| formula | system | method | remark | bond length d(O-O) [Å] | highest defect-mode frequency in the harmonic, fixed-host approximation [cm⁻¹] | avg. Bader charge per atom of that O [e] |
|---|---|---|---|---|---|---|
| peroxide defect formed by hole self-trapping (charge state +2) in a-InGaZnO$_{4}$ (cooling rate 3 K/ps) | charge +2, as a peroxide ion, with O bonded to In at 2.19 Å, In at 2.32 Å, Zn at 2.34 Å, and O bonded to Ga at 2.06 Å, In at 2.37 Å, Zn at 2.46 Å | DFT (r2SCAN) | a learned potential made the glass | 1.482 | 870 | -0.71 |